Simulation summary

rev-vdW-DF2 predicts that an ordered monolayer of the alcohol C18H38O (R-OH → RO* + ½ H2, R = octadecyl) on clean Au(111) (3.92 molecules per nm², 2 per cell) (remark: this kind of calculation missed its lab check; without the herringbone reconstruction) has a monolayer thickness (from the uncoated surface's top atom to the molecules', not counting H) of 17.1 Å.